DFT results

Formula	Symmetry	Method	Largest paramagnetic-state d-shell local moment at long times [μ_B]	Largest instantaneous d-shell magnetic moment [μ_B]	Quasiparticle mass renormalisation
Re2CoSn3	Cmmm	PBEsol+DMFT	0.400	1.423	1.308